According to r2SCAN+rVV10, a free-standing (100) film of 6 cation layers cut from non-polar orthorhombic (Pbcn) ZrO2 (indexed on a 5.0 × 5.6 × 5.2 Å cell, with 2 H2O taken up on each face per 29 Å² cell) (remark: not checked against measurements; the Pbcn crystal isn't quite a minimum; sensitive to the arrangement of H; the k-mesh can miss a band edge) has an electron affinity from the bulk CBM, averaged over both surfaces of 1.15 eV.

At the r2SCAN+rVV10 level, an unsupported 6-cation-layer Hf0.5Zr0.5O2 (001) slab cleaved from the monoclinic P21/c phase (Hf and Zr in alternate planes, bare) (remark: not checked against measurements; the k-mesh can miss a band edge) shows an E_EA from the bulk CB edge on the high-vacuum-level side of the film of 3.41 eV and an electron affinity measured from the bulk E_C to the lower of the two surface vacuum levels of 3.30 eV.